Computed values

Calculations on intermetallic Ta₆Mo₅Ni in No. 71 with r2SCAN yield a formation energy of -0.18 eV atom⁻¹.
With r²SCAN+rVV10, we obtain for CsPO2S in P-1 a formation energy of -1.94 eV atom⁻¹.
Calculations on Ca₂Mn₂C₂N in No. 12 with r2SCAN yield a formation energy of -0.41 eV atom⁻¹.
Calculations on Li₄V₂(HPO₄)₃(PO₄) in No. 1 with r²SCAN+U yield a formation energy of -2.35 eV atom⁻¹.
Calculations on the calcium europium tantalum oxide CaEu₂TaO₆ in No. 14 with r2SCAN yield a formation energy of -3.35 eV atom⁻¹.
With r2SCAN, we obtain for intermetallic Co₄IrAl₅ in No. 123 a formation energy of -0.64 eV atom⁻¹.
With r²SCAN+rVV10, we obtain for HgC₂NH₂I₂ in No. 2 a formation energy of -0.10 eV atom⁻¹.
With r2SCAN, we obtain for K7BaY2B15O30 in R32 a formation energy of -2.73 eV atom⁻¹.
Calculations on K₂InSi₄O₁₀(OH) in No. 11 with r2SCAN yield a formation energy of -2.63 eV atom⁻¹.
Calculations on the strontium scandium titanium oxide Sr₄ScTi₃O₁₂ in No. 229 with r2SCAN yield a formation energy of -3.35 eV atom⁻¹.
Calculations on the silver aluminum oxide AgAlO₂ in No. 160 with r2SCAN yield a formation energy of -2.10 eV atom⁻¹.
With r2SCAN, we obtain for the silver magnesium rhodium chloride AgMgRhCl₆ in No. 163 a formation energy of -1.25 eV atom⁻¹.